First-principles data

| Crystal | Symmetry | Functional | Result |
|---|---|---|---|
| Be1 Li1 Sb1 | F-43m | r2SCAN | largest principal effective mass of holes 0.24 m0; splitting between the top two valence bands at the VBM 0.00 eV; minimum energy separation to the next conduction band for states near the CBM 0.90 eV; minimum splitting between the top two valence bands near the VBM 0.00 eV |
| InZr2NS2 | R-3m | r²SCAN+rVV10 | magnetic moment per atom 0.00 μB per atom |
| Cd1 Hg2 Ir1 Tm4 | P4/mmm | r2SCAN | ΔHf -0.64 eV atom⁻¹ |
| Al1 Li1 S2 | Pna21 | r²SCAN, of the electrons alone, at long wavelengths | birefringence δ 0.033; refractive index 2.002 |